formula  theory  computed E_gap [eV]
2H delafossite copper(I) aluminate  PBEsol  1.90